First-principles data

HSE06 predicts that Mg3WN3 (space group Cmcm, No. 63) has a computed electronic band gap of 0.00 eV.
r2SCAN+U gives BaCo2(P2O7)2 (space group P-1) a TN of 37 K, a T_MFA of 60 K, a Weiss temperature of -71 K, a total magnon bandwidth W_mag of 8.4 meV, a maximum magnon velocity of 5.4 km s⁻¹ and a smallest spin wave velocity of 1.6 km s⁻¹.
r2SCAN predicts that Ce2FeO2S2 (space group C2/m, No. 12) has an E_form of -2.51 eV/atom.
r2SCAN predicts that dicalcium diphosphate (space group C2/m, No. 12) has a mh* along b of 2.1 mₑ, an out-of-plane hole effective mass (⊥ ab) of 2.2 mₑ and a mh* along a of 10 mₑ.
r2SCAN predicts that LiBS3 (space group Pnma) has a mh* along b of 1.2 mₑ, a hole effective mass along c of 1.6 mₑ and a mh* along a of 3.6 mₑ.
r2SCAN gives La2(CN2)NBr (space group Cmmm) a number of 2p electrons per nitrogen atom in filled states of 3.8, an occupied N 2p band centre relative to the VBM of -3.00 eV, a number of 4p electrons per bromine atom in filled states of 5.4 and an occupied Br 4p band centre relative to the VBM of -3.39 eV.
r2SCAN predicts that Sc4MoSi3 (space group I4/mcm, No. 140) has an interband ε2 at 3 eV of 16 and an interband ε2 at 5 eV of 8.2.
r2SCAN+rVV10 shifted to the HSE06 gap predicts that C15H7FO2 (space group P-1, No. 2) has a refractive index in the long-wavelength limit of 1.98, a high-frequency dielectric constant ε∞ of 3.93, a n(589 nm) of 2.13, a double refraction at long wavelengths of 0.723, a birefringence Δn at 589 nm of 0.906 and an Abbe number of 7.0.